First-principles data

At the DFT (PBEsol) level, lanthanum silver fluoride (LaAgF$_{4}$) (P4/mmm) shows an elastic constant C33 of 93.92 GPa, an elastic constant C44 of 11.77 GPa, a median energy of the optical transitions of 10.94 eV, a Poisson's ratio (Hill average) of 0.368, a longitudinal speed of sound in a polycrystal of 4.261 km/s and a transverse speed of sound in a polycrystal of 1.946 km/s.

At the HSE06+D3(BJ) level, titanium tin platinum telluride (TiSnPtTe$_{6}$) (P3m1) shows a volume of 26.1 Å³/atom.

At the PET-OMat-S (machine-learned potential) level, GeSi$_{5}$ (I$\bar{4}$m2) (-1% [110] uniaxial strain) shows a mean lattice thermal conductivity at 300 K of 58.64 W/(m K), a lattice thermal conductivity across the c axis at 300 K of 65.11 W/(m K) and a mean lattice thermal conductivity at 300 K with a single isotope of each element of 64.83 W/(m K).

According to r2SCAN meta-GGA, tungsten nitride (WN) (Cm) has a density of states within about 0.2 eV of the Fermi level of 0.113 states/eV per atom and a resistivity times mean free path, ρλ (mean over directions) of 42.57 10⁻¹⁶ Ω m².

According to HSE06+BSE, Sr2ScSbO6 (I4/m) has a refractive index at 589 nm with excitons of 2.070.

According to HSE06 hybrid DFT, calcium lead bismuth antimonide (Ca$_{3}$Pb$_{6}$BiSb$_{2}$) (C2/m) (in the Ca$_{3}$In$_{6}$BiSb$_{2}$ lattice) has a density of states within about 0.4 eV of the Fermi level of 0.426 states/eV per atom.

At the DFT-LDA level, In2Ga5AlP8 (P3m1) shows an electron effective mass of 0.17 m_e.

According to HSE06 hybrid DFT, tungsten indium gallium oxide (W$_{2}$InGaO$_{8}$) (Imm2) (P = 3 GPa) has a calculated band gap of 0.00 eV.